DFT results

r2SCAN+rVV10 predicts that a vacancy of O at the 180° domain wall on (100) in polar orthorhombic (Pca21) HfO2 (with the tetragonal pattern reversed and the polar layers in register, charge 0, defect at (0.25, 0.75, 0.25) of the non-polar parent's cell, 3-fold O site, one defect per 51 Å² of wall) (remark: not checked against measurements) has a magnitude of the defect energy difference between the two domains of 0.000 eV. HSE06 on r2SCAN+rVV10 geometries gives an Al_Zr–V_O pair at the 180° domain wall lying in the (100) plane of the polar o-phase (Pca2₁) of ZrO2 (with the tetragonal pattern reversed and the polar layers in register, charge +1, defect at (0, 0, 0) and (0.25, -0.25, -0.25) of the non-polar parent's cell, 3-fold O site, one defect per 51 Å² of wall) (remark: not checked against measurements; the defect partly reverses its neighbours; the defect changes its form as the wall passes; uncorrected for its images' field, which can attract the wall) a magnitude of the defect energy difference between the two domains of 0.438 eV. r2SCAN+rVV10 gives La on the Zr sublattice at the 180° domain boundary on (010) in polar orthorhombic ZrO2 (Pca2_1, No. 29) (no sign change of the tetragonal X2⁻ mode, polar layers in register, net charge -1, defect at fractional position (0, 0, 0) of the nonpolar parent, wall area 54 Å² per defect) (remark: not checked against measurements; uncorrected for its images' field, which can attract the wall) a magnitude of the defect energy difference between the two domains of 0.000 eV. PBEsol on r2SCAN+rVV10 geometries predicts that Si in place of Hf at the 180° domain wall on (010) in polar orthorhombic (Pca21) Hf0.5Zr0.5O2 (with the tetragonal pattern kept and the polar layers in register, cations ordered in planes that alternate along c, at -2% biaxial strain across the polar axis, charge 0, defect at (0, 0, 0) of the non-polar parent's cell, one defect per 53 Å² of wall) (remark: not checked against measurements) has a magnitude of the defect energy difference between the two domains of 0.005 eV. LDA on r2SCAN+rVV10 geometries gives the V_O–Y_Hf defect associate at the (011) wall between head-to-tail 90° domains in polar Pca2₁ Hf0.5Zr0.5O2 (a twin that exchanges b and c, by the operation (a,c,b), cations ordered in planes that alternate along a, charge +1, defect at (0, 0, 0) and (0.25, -0.25, -0.25) of the non-polar parent's cell, 3-fold O site, one defect per 75 Å² of wall) (remark: not checked against measurements; the periodic cell distorts the wall's potential step; uncorrected for its images' field, which can attract the wall) a magnitude of the defect energy difference between the two domains of 0.001 eV. PBEsol on r2SCAN+rVV10 geometries gives Al in place of Hf at the 180° domain wall on (100) in polar orthorhombic (Pca21) HfO2 (with the tetragonal pattern reversed and the polar layers in register, charge -1, defect at (0, 0, 0) of the non-polar parent's cell, one defect per 51 Å² of wall) (remark: not checked against measurements; uncorrected for its images' field, which can attract the wall) a magnitude of the defect energy difference between the two domains of 0.005 eV. HSE06 on r2SCAN+rVV10 geometries gives lanthanum substituting for aluminum at the 180-degree domain wall on (21-30) in wurtzite AlN (IDB* structure, kink-kink separation 2.5 cells, kink-mediated wall motion using the existing kinks, defect charge state q = 0, areal density 1/(82 Å²) on the wall) (remark: not checked against measurements) a magnitude of the defect energy difference between the two domains of 0.000 eV. HSE06 on r2SCAN+rVV10 geometries predicts that an La_Hf–V_O pair at the 180° domain wall lying in the (100) plane of the polar o-phase (Pca2₁) of HfO2 (with the tetragonal pattern reversed and the polar layers in register, charge +1, defect at (0, 0, 0) and (0.25, -0.25, -0.25) of the non-polar parent's cell, 3-fold O site, one defect per 51 Å² of wall) (remark: not checked against measurements; uncorrected for its images' field, which can attract the wall) has a magnitude of the defect energy difference between the two domains of 0.169 eV. r2SCAN on r2SCAN+rVV10 geometries gives the Si-on-Hf substitutional defect at a head-to-tail 90° domain wall parallel to (011) in polar o-phase (Pca21) HfO2 (twinning by the b/c axis swap (a,c,b), defect in charge state 0 located at (0.5, 0.5, 0) in the cell of the nonpolar parent structure, one per 74 Å² of twin wall) (remark: not checked against measurements) a magnitude of the defect energy difference between the two domains of 0.007 eV. r2SCAN+rVV10 gives an Y_Zr–V_O pair at the 180° domain wall lying in the (100) plane of the polar o-phase (Pca2₁) of ZrO2 (wall: tetragonal pattern retained and polar layers in register, charge: +1, defect positions: (0, 0, 0) and (0.25, -0.25, 0.25) in nonpolar parent cell, site: O (CN 3), wall area per complex: 51 Å²) (remark: not checked against measurements; the defect changes its form as the wall passes; uncorrected for its images' field, which can attract the wall) a magnitude of the defect energy difference between the two domains of 0.096 eV. r2SCAN on r2SCAN+rVV10 geometries predicts that an Al_Hf–V_O pair at the 180° domain wall lying in the (100) plane of the polar o-phase (Pca2₁) of Hf0.5Zr0.5O2 (reversal of the tetragonal pattern without a polar-layer shift, cations ordered on alternate planes normal to c, one defect of charge +1 per 51 Å² of wall, at (0, 0, 0) and (0.25, -0.25, 0.25) of the nonpolar prototype cell, O site in 3-fold coordination) (remark: not checked against measurements; the defect changes its form as the wall passes; uncorrected for its images' field, which can attract the wall) has a magnitude of the defect energy difference between the two domains of 0.012 eV. r2SCAN+rVV10 gives H on the O sublattice at the 180° domain boundary on (100) in polar orthorhombic HfO2 (Pca2_1, No. 29) (with the tetragonal pattern reversed and the polar layers in register, charge +1, defect at (0.25, 0.75, 0.25) of the non-polar parent's cell, 3-fold O site, one defect per 51 Å² of wall) (remark: not checked against measurements; uncorrected for its images' field, which can attract the wall) a magnitude of the defect energy difference between the two domains of 0.000 eV. HSE06 on r2SCAN+rVV10 geometries predicts that an interstitial O at the 180° domain wall on (010) in polar orthorhombic (Pca21) Hf0.5Zr0.5O2 (tetragonal pattern preserved, polar layers aligned, layered cation ordering alternating along c, charge state -2, defect at (0, 0, 0.5) in the nonpolar parent cell, one defect per 53 Å² of wall area) (remark: not checked against measurements; the defect partly reverses its neighbours; the defect changes its form as the wall passes; uncorrected for its images' field, which can attract the wall) has a magnitude of the defect energy difference between the two domains of 0.002 eV. HSE06 on r2SCAN+rVV10 geometries gives P in place of N at the 180° domain wall on (21-30) in wurtzite AlN (an IDB* with a kink every 2½ cells, whose step moves those kinks, charge 0, one defect per 82 Å² of wall) (remark: not checked against measurements) a magnitude of the defect energy difference between the two domains of 0.000 eV. HSE06 on r2SCAN+rVV10 geometries predicts that Gd on the Hf sublattice at the 180° domain boundary on (100) in polar orthorhombic Hf0.5Zr0.5O2 (Pca2_1, No. 29) (tetragonal pattern preserved, polar layers aligned, layered cation ordering alternating along c, charge state -1, defect at (0, 0, 0) in the nonpolar parent cell, one defect per 51 Å² of wall area) (remark: not checked against measurements; the two domains differ here, though by symmetry they shouldn't; uncorrected for its images' field, which can attract the wall) has a magnitude of the defect energy difference between the two domains of 0.026 eV. PBEsol on r2SCAN+rVV10 geometries predicts that Ti on the Hf sublattice at the 180° domain boundary on (100) in polar orthorhombic HfO2 (Pca2_1, No. 29) (no sign change of the tetragonal X2⁻ mode, polar layers in register, net charge 0, defect at fractional position (0, 0, 0) of the nonpolar parent, wall area 51 Å² per defect) (remark: not checked against measurements) has a magnitude of the defect energy difference between the two domains of 0.001 eV.